Computed values

1. ZnGe2O5 (Cmcm): DFT-r2SCAN θ_D from elastic constants 541.2 K
2. WNbSSe3 (P3m1), neutral antisite Se on the S sublattice, 24-atom simulation cell, with respect to the elemental phases: PET-MAD-S 1.6 (machine-learned potential) (remark: doubtful: it includes the strain energy of another functional's geometry) energy of formation 0.47 eV
3. Zn2SeTe (P3m1), (11-20) surface, 8.3 Å film: DFT-PBEsol E_surf 0.27 J/m^2
4. GaSc2N3 (Immm), substitutional Si impurity at the N site (site 1 of 2), 6.67% Si substitution: DFT-PBE (remark: doubtful: the moment doesn't fit the electron count, so bands are partly filled on this k-mesh) cell spin magnetic moment 0.703 μB, largest atomic spin magnetic moment 0.125 μB
5. α-cristobalite germanium oxide, (001) surface, slab thickness = 7.3 Å: SevenNet-l3i5+D3(BJ) (machine-learned potential) E_surf 1.55 J/m^2
6. Mg2CdO3 (I-4m2), neutral vacancy on the Mg sublattice, supercell size: 30 atoms: DFT-PBE average outward breathing displacement of the defect's nearest neighbours 0.360 Å, largest displacement magnitude among host-lattice atoms 0.371 Å
7. Zn6S5Te (P3m1), substitutional Br impurity at the S site (site 4 of 5), 1 out of 20: DFT-PBEsol lattice constant a 3.906 Å, c 19.05 Å, average of the 4 shortest interatomic distances from the doping site 2.635 Å, change in average atomic volume 1.930 %
8. SnPbSSe (R3m), (11-20) surface, slab thickness = 6.3 Å: HSE06@PBE calculated band gap 0.63 eV
9. PbSn2La (P4/mmm): PET-OMat-S (machine-learned potential) transverse acoustic velocity v_T in polycrystalline form 1.566 km s⁻¹, θ_D from elastic constants 170.2 K
10. titanium monocarbide, (001) surface slab, thickness ~9 Å, Mo replacing the outermost Ti atoms: DFT-PBE calculated band gap 0.00 eV
11. ordered Ni2Ge0.25Si0.75 (Pm), neutral vacancy on the Ni sublattice (site 6 of 8), supercell size: 24 atoms: DFT-PBEsol DOS within ~0.4 eV of E_F 0.451 states/eV per atom
12. AlGaInAs3 (P3m1), (11-20) surface, slab thickness = 6.2 Å: HSE06@PBE calculated band gap 1.02 eV
13. SnInNb6 (Pm-3), neutral antisite In on the Sn sublattice, 32-atom simulation cell, with respect to the elemental phases: DFT-PBE (remark: doubtful: it includes the strain energy of another functional's geometry) energy of formation 0.76 eV
14. GaY2N3 (P3m1), neutral Y vacancy (site 1 of 4), 36-atom cell: DFT-PBEsol average outward breathing displacement of the defect's nearest neighbours 0.427 Å, largest displacement magnitude among host-lattice atoms 0.990 Å
15. TaW6 (C2/m), (001) surface, 21.1 Å film: DFT-PBE workfunction 3.51 eV
16. β-HgS (F-43m), (110) surface, 12.5 Å film: DFT-HSE06 valence band maximum below the vacuum level 6.10 eV [measured: HgS (phase not stated): ionisation energy 5.9 eV (photoelectric threshold)]